Formula & Symmetry & Case & Functional & Remark & Result \\
\hline
bare Rh(111) slab & - & surface Rh atom (bonded to 9 Rh, and to Cl of the adsorbate; level with the adsorbate-free surface's top heavy atom; one of 4 alike) beside the adsorbed product of the step SiCl4 → SiCl3* + Cl*, at a coverage of 1.01/nm² & RPBE ΔSCF on r2SCAN+rVV10 geometries & its lab check passed, but had no case like this; the product may have lower forms & core-level Rh 3d5/2 binding energy (from the Fermi level, calibrated to one measured line) 306.88 eV; core-level Rh 3d5/2 binding-energy shift (relative to the substrate's own line) -0.34 eV \\
amorphous In-Ga-Zn oxide (In:Ga:Zn = 4:1:1) & - & O atom (bonded to 4 In; 2.74 Å from the defect) at an O vacancy with one H 4.1 Å away (charge -1; as H on metal; the missing O was bonded to 3 In and 1 Ga; the metals nearest to the vacant site are In at 1.6 Å, In at 1.7 Å, In at 2.5 Å, In at 3.3 Å and In at 3.4 Å) & HSE06 on r2SCAN geometries & such values missed their lab check; a learned potential made the glass; it may ionize in a larger cell; metals trap two of the electrons, and in HSE06 such forms are almost never as stable as charge +1 & quadrupole coupling C_Q of ¹⁷O -3.15 MHz \\
an N vacancy near the interface of Si2N2O on Si(001) & - & 1.4 Å into the amorphous Si2N2O from interface 1, at a site bonded to 3 Si & HSE06 & one site in one model & net spin moment (charge state -1) 0.00 μB; shortest distance across the vacancy, Si-Si (charge state -1) 2.33 Å \\
cubic ZrC & Fm-3m & B trapped at a vacancy of Zr & r2SCAN & not checked against measurements; the lone vacancy reconstructs, with host C displaced off the lattice sites & log10 of the vacancies per host atom needed to trap half of the B (100 °C) -54.9; log10 of the vacancies per host atom needed to trap half of the B (400 °C) -30.6; log10 of the vacancies per host atom needed to trap half of the B (800 °C) -19.4 \\
cleavage of chlorine from surface-bound AlHCl, with AlH and Cl both staying adsorbed, on Ni$_{2}$Al$_{3}$(10-11) terminated by aluminum & - & - & harmonic transition-state theory on rev-vdW-DF2 & this method missed its lab check on barriers & log10 of the forward rate constant in s⁻¹ (200 °C) 10.0; log10 of the forward rate constant in s⁻¹ (300 °C) 10.4; log10 of the forward rate constant in s⁻¹ (400 °C) 10.7; log10 of the backward rate constant in s⁻¹ (300 °C, per site at unit coverages) 7.8 \\
hexagonal wurtzite Zn$_{0.67}$Mg$_{0.33}$O(0001) slab between the Al-terminated (001) surfaces of two RhAl electrodes shorted together & - & 8 cation planes, zigzag-chain ordered alloy of the minority cation, CsCl-type RhAl clamped to the film's in-plane lattice parameter, single-domain film & r2SCAN+rVV10 & the same calculation in HSE06 missed its lab check; the electrode is strained by up to 5.8%; an interface reacted; a band edge is near the Fermi level in r2SCAN+rVV10, so carriers may spill into the film & electron barrier (interface that the polarization points away from) -0.77 eV; electron barrier (interface that the polarization points toward) -0.16 eV; hole barrier (interface that the polarization points away from) 2.90 eV; hole barrier (interface that the polarization points toward) 2.29 eV \\
Ru & P63/mmc & cleavage through a sheet of Zn on Ru sites in the (0001) plane, 3.95 Zn per nm² or 1 per 4 primitive cells of the plane, neutral cell, cut between atomic planes 2.13 Å apart & PBEsol on rescaled r2SCAN geometries & the same calculation in r2SCAN missed its lab check; may be of another magnetic state & change in the relaxed work of separation per Zn atom (its segregation energy from the crystal to the new surface, negative if it embrittles) -1.35 eV; relative change in the relaxed work of separation (from the pure crystal's) -14.1 % \\
single Ag adatom on single-layer WSe$_{2}$ with its in-plane lattice constant expanded by 1.5% in both directions & - & - & PBEsol & the same calculation in r2SCAN+rVV10 missed its lab check on barriers & hopping diffusion barrier in the easiest direction 0.079 eV \\